First-principles data

When PtS2Cl6 (P-1) (external pressure of 1 GPa) is calculated with HSE06+D3(BJ), the calculated band gap is 3.08 eV.